Calculated properties

[r2SCAN] Mg4In2N [I41/amd], (110) surface, 6.2 Å film: calculated bandgap energy = 0.00 eV